MACE-MPA-0 (machine-learned potential) run on lithium niobite (LiNbO₂), -1% biaxial strain parallel to (0001) finished: strain energy per atom = 3.128 meV atom⁻¹, average in-plane stress (tensile positive) = -4.969 GPa
DFT (r2SCAN) run on Pb₂S₆TiV [No. 25], +1.6% biaxial strain parallel to (001) (remark: doubtful: it includes the strain energy of another functional's geometry) finished: strain energy per atom = 4.581 meV atom⁻¹